First-principles data

SnSi4C2Ge3(100) surface (space group No. 44), 3.5 Å film | GGA-PBEsol | electron affinity (EA): 4.08 eV
TaNbO5 (space group Cm) | PBEsol+SOC | electron effective mass: 0.74 m₀
CrP4(001) surface (space group No. 15), 10.6 Å film | r²SCAN (remark: doubtful) | magnetic moment: 0.20 μ_B/atom
Ta15Sc2Nb13C15 (space group Cm), far pair | PET-OMat-S (machine-learned potential) | E_int of the pair (< 0 for attraction): -0.024 eV
Nb3VN4(11-20) surface (space group No. 156), 6.2 Å film | GGA-PBEsol | electron affinity (EA): 4.08 eV
SrLaAgIn (space group F-43m), (110) surface, 5.5 Å film | vdW-DF (remark: doubtful: it includes the strain energy of another functional's geometry) | specific surface energy: 0.71 J/m^2
CaPtAuAl2(100) surface (space group No. 129), 4.3 Å film | r2SCAN+SOC (remark: doubtful) | density of states N(E) averaged over approximately EF ± 0.2 eV: 0.409 states/eV per atom
Pt5ZnAl2 (space group Cmmm) | r²SCAN | average volume per atom: 14.5 A^3/atom
TaRh2(100) surface (space group No. 65), 7.8 Å film | r²SCAN | specific surface energy: 2.84 J/m^2
TaTi2SiC4 (space group P3m1), (11-20) surface, 8.2 Å film | AM05 (remark: doubtful: it includes the strain energy of another functional's geometry) | specific surface energy: 2.03 J/m^2
Ca2RuIrO6 (space group No. 12) | r²SCAN | average distance between Ir and its 6 nearest neighbours: 2.022 Å | average distance between Ru and its 6 nearest neighbours: 2.017 Å
K3InBr4 (space group No. 139) | GGA-PBEsol | average volume per atom: 34.8 A^3/atom